Compound & Case & Method & Remark & Result \\
\hline
H/Si(111) surface, H-covered everywhere but the reaction site & reaction SiH3CH3(g) → SiH3* + CH3* (dissociative adsorption) at two neighbouring top atoms (bare Si and bare Si), 1.15 nm² cell & transition-state theory on r2SCAN+rVV10 & this method missed its lab check on barriers & log₁₀ of the first-order rate constant for reaction from the adsorbed state, in s⁻¹, at 800 °C 7.2 \\
OH-terminated α-cristobalite SiO$_2$(101), 4.9 single SiOH/nm² & reaction O-TaCl4* + AlMe3 → O-TaMeCl3* + AlMe2Cl (ligand swap with a co-reactant; following O-H* + TaCl5 → O-TaCl4* + HCl; the grafted Ta is bonded to one O and one OH of the surface), 1.63 nm² cell & transition-state theory on RPBE//r2SCAN+rVV10 & not checked against measurements; the products lie above the transition state & log₁₀ of the first-order rate constant for reaction from the adsorbed state, in s⁻¹, at 100 °C 8.5; log₁₀ of the first-order rate constant for reaction from the adsorbed state, in s⁻¹, at 200 °C 9.3; log₁₀ of the first-order rate constant for reaction from the adsorbed state, in s⁻¹, at 300 °C 9.7; log₁₀ of the first-order rate constant for reaction from the adsorbed state, in s⁻¹, at 400 °C 10.1 \\